compound	case	theory	remark	result
reaction MoCp2Cl2* → MoCpCl2* + (Cp)* on Mo(110) precovered with 5.7 CH3 per nm²	in-plane cell area 1.75 nm²	harmonic transition-state theory on optB88-vdW//rev-vdW-DF2	the same calculation in rev-vdW-DF2 missed its lab check on clean surfaces' barriers; any barrier to entering the layer is left out; no saddle, and the path may rise further; may be too fast, as any rise to the separated fragments isn't counted	log10 of the reaction probability per collision from the gas (300 °C, if the layer doesn't block it) 0.0
the reaction HCOOH* → HCO* + OH* on Ru(10-15) precovered with 8.9 CO per nm²	1.35 nm² cell	harmonic transition-state theory on r²SCAN+rVV10//rev-vdW-DF2	the same calculation in rev-vdW-DF2 missed its lab check on clean surfaces' barriers; the barrier may be too high, as the path starts above the reactants' lowest state; the layer rearranges into a higher form than its reference, and a lower one may exist; the search may have missed a lower arrangement of the layer; any barrier to entering the layer is left out	log10 of the reaction probability per collision from the gas (300 °C, if the layer doesn't block it) -3.3
*IrCl(CO)3 → *Ir(CO)3 + *Cl on CH3*-precovered Ir(111), 5.8 CH3* nm⁻²	in-plane cell area 1.03 nm²	harmonic transition-state theory on optB88-vdW//rev-vdW-DF2	the same calculation in rev-vdW-DF2 missed its lab check on clean surfaces' barriers; no saddle, as the path falls straight to the products; may be too fast, as any rise to the separated fragments isn't counted	log10 of the reaction probability per collision from the gas (300 °C, if the layer doesn't block it) 0.0
reaction Co(acac)2* → Co(CH3C(O)CHC(CH2)O)(acac)* + H* on Co/Si-terminated CoSi(100) precovered with 3.8 I per nm²	1.56 nm² cell, acac: acetylacetonate	harmonic transition-state theory on r²SCAN+rVV10//rev-vdW-DF2	the same calculation in rev-vdW-DF2 missed its lab check on clean surfaces' barriers; the barrier may be too high, as the path starts above the reactants' lowest state; the search may have missed a lower arrangement of the layer; the slab's lower magnetic state isn't used; may be too fast, as any rise to the separated fragments isn't counted; may be bound too weakly, as this method favours another spin	log10 of the reaction probability per collision from the gas (300 °C, if the layer doesn't block it) -0.2
the reaction HCOOH* → COOH* + H* on Rh(211) precovered with 2.8 CH2CHCH2 per nm²	1.07 nm² cell	harmonic transition-state theory on RPBE//rev-vdW-DF2	the layer rearranges into a higher form than its reference, and a lower one may exist; any barrier to entering the layer is left out	log10 of the reaction probability per collision from the gas (300 °C, if the layer doesn't block it) -10.5
reaction SiH3CH3* → CH3* + SiH3* on Si-terminated TaSi2(10-12) precovered with 7.9 CH3 per nm²	in-plane cell area 1.53 nm²	harmonic transition-state theory on rev-vdW-DF2	this method missed its lab check on clean surfaces' barriers; the layer has a lower arrangement that the search missed; the barrier may be too high, as the path starts above the reactants' lowest state; the surface itself rearranges; counts from the reactant's rearranged layer; the top may be too high, as its layer is in a higher form than the reactant's; further bonds break past the saddle	log10 of the reaction probability per collision from the gas (300 °C, if the layer doesn't block it) -22.7
reaction AlCpI2* → AlI2* + (Cp)* on Al-terminated NiAl(100)	-	harmonic transition-state theory on r²SCAN+rVV10//rev-vdW-DF2	the same calculation in rev-vdW-DF2 missed its lab check on barriers	log10 of the reaction probability per collision from the gas (300 °C) 0.0
the reaction SiH3N(CH3)2* → SiH2N(CH3)2* + H* on Si-terminated tetragonal MoSi2(112) precovered with 14.5 F per nm²	1.24 nm² cell	harmonic transition-state theory on RPBE//rev-vdW-DF2	the layer has a lower arrangement that the search missed; the barrier may be too high, as the path starts above the reactants' lowest state; the surface itself rearranges; the layer rearranges into a higher form than its reference, and a lower one may exist; may include a further rebuilding of the surface; may be too fast, as any rise to the separated fragments isn't counted	log10 of the reaction probability per collision from the gas (300 °C, if the layer doesn't block it) -20.6